Computed values

Compound, System, Functional, Remark, Relative enthalpy at 298 K (vs. separated reactants) [kJ/mol]
product complex for the gas-phase abstraction reaction PtF6 + SiH3 → PtF5 + SiH3F, doublet, PW6B95-D3(BJ)//ωB97X-D3(BJ), not checked against measurements; strong spin-orbit coupling is left out, -532.3